{"compound": "monoclinic hafnium oxide", "space_group": "P2₁/c", "system": "vacancy–carbon complex (VO–CO)", "method": "PBE0", "binding energy of the complex for C_O²⁺ + V_O²⁺ ⇌ (C_O–V_O)⁴⁺ (energy released on pairing) [eV]": 0.23, "binding energy of the complex for C_O²⁻ + V_O²⁺ ⇌ (C_O–V_O)⁰ (energy released on pairing) [eV]": 2.01, "binding energy of the complex for C_O²⁻ + V_O¹⁺ ⇌ (C_O–V_O)¹⁻ (energy released on pairing) [eV]": 1.10, "binding energy of the complex for C_O²⁻ + V_O⁰ ⇌ (C_O–V_O)²⁻ (energy released on pairing) [eV]": 0.28}
{"compound": "monoclinic ZrO2", "space_group": "P21/c", "system": "Sr on Zr's site next to Ti on Zr's site", "method": "HSE06 hybrid DFT", "binding energy of the complex for E_F at midgap (energy released on pairing) [eV]": 0.51, "binding energy of the complex for E_F at the CBM (energy released on pairing) [eV]": -0.23}
{"compound": "wurtzite aluminum nitride", "space_group": "P6₃mc", "system": "titanium–carbon complex (TiAl–CN)", "method": "HSE06 hybrid DFT", "binding energy of the complex for C_N⁰ + Ti_Al¹⁺ ⇌ (C_N–Ti_Al)¹⁺ (energy released on pairing) [eV]": 0.22, "binding energy of the complex for C_N¹⁻ + Ti_Al¹⁺ ⇌ (C_N–Ti_Al)⁰ (energy released on pairing) [eV]": 1.22, "binding energy of the complex for C_N¹⁻ + Ti_Al⁰ ⇌ (C_N–Ti_Al)¹⁻ (energy released on pairing) [eV]": 0.08}
{"compound": "sapphire (alumina)", "system": "carbon–carbon complex (CO–CO)", "method": "HSE06 hybrid DFT", "remark": "a level of C_O–C_O may be missing", "binding energy of the complex for E_F at midgap (energy released on pairing) [eV]": 3.15, "binding energy of the complex for neutral pair from neutral constituents (energy released on pairing) [eV]": 3.69}
{"compound": "β-gallium oxide", "system": "sulfur–hafnium complex (SO–HfGa)", "method": "r2SCAN meta-GGA", "remark": "Hf_Ga–S_O(+5) may not be converged; the host may rearrange around Hf_Ga–S_O(+5); S_O(+4) may not be converged; the host may rearrange around S_O(+4)", "binding energy of the complex for Hf_Ga¹⁺ + S_O⁴⁺ ⇌ (Hf_Ga–S_O)⁵⁺ (energy released on pairing) [eV]": -1.53}
{"compound": "diamond cubic silicon", "space_group": "Fd-3m", "system": "chromium–carbon complex (Crᵢ–C_Si)", "method": "HSE06 hybrid DFT", "binding energy of the complex for C_Si⁰ + Crᵢ¹⁺ ⇌ (C_Si–Crᵢ)¹⁺ (energy released on pairing) [eV]": -0.21, "binding energy of the complex for C_Si⁰ + Crᵢ⁰ ⇌ (C_Si–Crᵢ)⁰ (energy released on pairing) [eV]": 0.32}
{"compound": "HZO (HfZrO₄)", "space_group": "Pc", "system": "tungsten–lanthanum complex (WHf–LaHf), ordered mixed crystal", "method": "HSE06 hybrid DFT", "remark": "some electrons of La_Hf–W_Hf(-5) may be the host's own; La_Hf–W_Hf(-5) may not be converged; some electrons of W_Hf(-6) may be the host's own; W_Hf(-6) may not be converged; the host may rearrange around W_Hf(-6)", "binding energy of the complex for E_F at the CBM (energy released on pairing) [eV]": -0.02}
{"compound": "zinc-blende GaAs", "space_group": "F-43m", "system": "As on Ga's site next to Sn on Ga's site", "method": "HSE06 hybrid DFT", "binding energy of the complex for E_F at the VBM (energy released on pairing) [eV]": -0.53, "binding energy of the complex for E_F at midgap (energy released on pairing) [eV]": -0.19, "binding energy of the complex for E_F at the CBM (energy released on pairing) [eV]": 0.01, "binding energy of the complex for neutral pair from neutral constituents (energy released on pairing) [eV]": 0.01}
{"compound": "2H-molybdenum disulfide", "space_group": "P6₃/mmc", "system": "tungsten–oxygen complex (WMo–OS)", "method": "HSE06 hybrid DFT", "binding energy of the complex for O_S⁰ + W_Mo⁰ ⇌ (O_S–W_Mo)⁰ (energy released on pairing) [eV]": 0.07}
{"compound": "4H-silicon carbide", "system": "vacancy–gallium complex (VSi–GaSi)", "method": "r2SCAN meta-GGA", "remark": "Ga_Si–v_Si(-4) may not be converged; Ga_Si–v_Si can rearrange into a lower defect; v_Si can rearrange into a lower defect", "binding energy of the complex for Ga_Si¹⁻ + V_Si³⁻ ⇌ (Ga_Si–V_Si)⁴⁻ (energy released on pairing) [eV]": -1.17}
{"compound": "alpha-quartz silica", "space_group": "P3₂21", "system": "phosphorus–gallium complex (PSi–GaSi)", "method": "r2SCAN meta-GGA", "binding energy of the complex for Ga_Si⁰ + P_Si¹⁺ ⇌ (Ga_Si–P_Si)¹⁺ (energy released on pairing) [eV]": 0.58, "binding energy of the complex for Ga_Si¹⁻ + P_Si¹⁺ ⇌ (Ga_Si–P_Si)⁰ (energy released on pairing) [eV]": 1.41}
{"compound": "wurtzite gallium nitride", "space_group": "P6₃mc", "system": "magnesium–lithium complex (MgGa–LiGa)", "method": "HSE06 hybrid DFT", "binding energy of the complex for Li_Ga⁰ + Mg_Ga¹⁻ ⇌ (Li_Ga–Mg_Ga)¹⁻ (energy released on pairing) [eV]": 0.21, "binding energy of the complex for Li_Ga¹⁻ + Mg_Ga¹⁻ ⇌ (Li_Ga–Mg_Ga)²⁻ (energy released on pairing) [eV]": -0.19, "binding energy of the complex for Li_Ga²⁻ + Mg_Ga¹⁻ ⇌ (Li_Ga–Mg_Ga)³⁻ (energy released on pairing) [eV]": -1.00}
{"compound": "wurtzite zinc oxide", "space_group": "P6₃mc", "system": "zinc–nitrogen complex (Znᵢ–N_O)", "method": "HSE06 hybrid DFT", "binding energy of the complex for N_O⁰ + Znᵢ²⁺ ⇌ (N_O–Znᵢ)²⁺ (energy released on pairing) [eV]": 0.33, "binding energy of the complex for N_O¹⁻ + Znᵢ²⁺ ⇌ (N_O–Znᵢ)¹⁺ (energy released on pairing) [eV]": 1.61}
{"compound": "cubic yttrium oxide", "space_group": "Ia-3", "system": "hydrogen–aluminum complex (Hᵢ–Al_Y)", "method": "r2SCAN meta-GGA", "binding energy of the complex for Al_Y¹⁺ + Hᵢ¹⁺ ⇌ (Al_Y–Hᵢ)²⁺ (energy released on pairing) [eV]": 0.33, "binding energy of the complex for Al_Y⁰ + Hᵢ¹⁺ ⇌ (Al_Y–Hᵢ)¹⁺ (energy released on pairing) [eV]": 0.57, "binding energy of the complex for Al_Y⁰ + Hᵢ¹⁻ ⇌ (Al_Y–Hᵢ)¹⁻ (energy released on pairing) [eV]": -0.07}
{"compound": "diamond-cubic Ge", "space_group": "Fd-3m", "system": "vacancy of Ge next to interstitial Li", "method": "HSE06 hybrid DFT", "remark": "the atom fills the vacancy", "binding energy of the complex for V_Ge¹⁻ + Liᵢ¹⁺ ⇌ (V_Ge–Liᵢ)⁰ (energy released on pairing) [eV]": 0.72, "binding energy of the complex for V_Ge²⁻ + Liᵢ¹⁺ ⇌ (V_Ge–Liᵢ)¹⁻ (energy released on pairing) [eV]": 0.98, "binding energy of the complex for V_Ge³⁻ + Liᵢ¹⁺ ⇌ (V_Ge–Liᵢ)²⁻ (energy released on pairing) [eV]": 1.26, "binding energy of the complex for V_Ge⁴⁻ + Liᵢ¹⁺ ⇌ (V_Ge–Liᵢ)³⁻ (energy released on pairing) [eV]": 1.51}
{"compound": "beta-Si3N4", "space_group": "P63/m", "system": "C on N's site next to Si on N's site", "method": "HSE06 hybrid DFT", "remark": "the host may rearrange around C_N–Si_N(+4); C_N–Si_N(+4) may not be converged", "binding energy of the complex for C_N¹⁺ + Si_N²⁺ + h⁺ ⇌ (C_N–Si_N)⁴⁺ (energy released on pairing) [eV]": 0.85}
{"compound": "bixbyite In2O3", "space_group": "Ia-3", "system": "Sn on In's site next to a vacancy of O", "method": "HSE06 hybrid DFT", "binding energy of the complex for Sn_In¹⁺ + V_O²⁺ ⇌ (Sn_In–V_O)³⁺ (energy released on pairing) [eV]": -0.94, "binding energy of the complex for Sn_In¹⁺ + V_O¹⁺ + e⁻ ⇌ (Sn_In–V_O)¹⁺ (energy released on pairing) [eV]": -0.05}
{"compound": "zinc-blende SiGe", "system": "antimony–phosphorus complex (SbSi–PGe), ordered mixed crystal", "method": "HSE06 hybrid DFT", "binding energy of the complex for P_Ge¹⁺ + Sb_Si¹⁺ + e⁻ ⇌ (P_Ge–Sb_Si)¹⁺ (energy released on pairing) [eV]": -0.01, "binding energy of the complex for P_Ge¹⁺ + Sb_Si¹⁺ + 2 e⁻ ⇌ (P_Ge–Sb_Si)⁰ (energy released on pairing) [eV]": 0.48}
{"compound": "CuAu-I ordered InGaAs2", "space_group": "P-4m2", "system": "Be on Ga's site next to a vacancy of Ga, an ordered alloy", "method": "r2SCAN meta-GGA", "remark": "Be_Ga–v_Ga can rearrange into a lower defect; v_Ga can rearrange into a lower defect", "binding energy of the complex for Be_Ga¹⁻ + V_Ga¹⁻ ⇌ (Be_Ga–V_Ga)²⁻ (energy released on pairing) [eV]": -0.23, "binding energy of the complex for Be_Ga¹⁻ + V_Ga²⁻ ⇌ (Be_Ga–V_Ga)³⁻ (energy released on pairing) [eV]": -0.36}
{"compound": "wurtzite BeO", "space_group": "P63mc", "system": "B on Be's site next to B on Be's site", "method": "r2SCAN meta-GGA", "remark": "B_Be–B_Be(-6) has rearranged away from the named sites; some electrons of B_Be–B_Be(-6) may be the host's own; B_Be–B_Be(-6) may not be converged", "binding energy of the complex for B_Be³⁻ + B_Be³⁻ ⇌ (B_Be–B_Be)⁶⁻ (energy released on pairing) [eV]": 1.42}
{"compound": "rutile germanium dioxide", "system": "vacancy–vacancy complex (VO–VGe)", "method": "r2SCAN meta-GGA", "remark": "v_Ge–v_O can rearrange into a lower defect; v_Ge can rearrange into a lower defect", "binding energy of the complex for V_Ge³⁻ + V_O²⁺ ⇌ (V_Ge–V_O)¹⁻ (energy released on pairing) [eV]": 3.95}